Crystal & System & Functional & Remark & Result \\
\hline
the reaction RuCl2(CO)3* → RuCl2(CO)2* + CO* on Ru(0001) precovered with 3.9 C2H5 per nm² & 1.02 nm² cell & harmonic transition-state theory on RPBE//rev-vdW-DF2 & may be too fast, as any rise to the separated fragments isn't counted & decadic logarithm of the forward rate coefficient in s⁻¹ at 200 °C 5.8; decadic logarithm of the forward rate coefficient in s⁻¹ at 300 °C 7.0; decadic logarithm of the forward rate coefficient in s⁻¹ at 400 °C 7.9; log₁₀ of the reaction probability per gas-surface collision at 300 °C, without blocking by the layer -1.0 \\
the reaction Rh(C2H4)2(acac)* → Rh(C2H4)2* + acac* on Rh(100) & acac: acetylacetonate & harmonic transition-state theory on optB88-vdW//rev-vdW-DF2 & the same calculation in rev-vdW-DF2 missed its lab check on barriers; DFT didn't follow the whole path & decadic logarithm of the forward rate coefficient in s⁻¹ at 200 °C 6.3; decadic logarithm of the forward rate coefficient in s⁻¹ at 300 °C 7.6; decadic logarithm of the forward rate coefficient in s⁻¹ at 400 °C 8.6; log₁₀(k_−1/s⁻¹), reverse step, per site with θ = 1 for each reacting adsorbate, T = 300 °C -0.2; log10 of the reactive sticking probability at 300 °C 0.0 \\